With r²SCAN, we obtain for Sc2ZrIn [P4/mmm] (-1% biaxial strain in the (001) plane) (remark: without LO-TO splitting) a top optical phonon of 209 cm⁻¹.
With HSE06, we obtain for PPdY [P6_3/mmc] (+3% isotropic strain within the (0001) plane) (remark: without LO-TO splitting) a top optical phonon of 258 cm⁻¹.
Calculations on Sr8Co3Ru [Pm-3m] (on the lattice of Sr8RuIr3) with MACE-MPA-0 (machine-learned potential) (remark: without LO-TO splitting) yield a top optical phonon of 117 cm⁻¹.
With PBEsol, we obtain for In4BP5 [R3m] (remark: without LO-TO splitting) a top optical phonon of 709 cm⁻¹.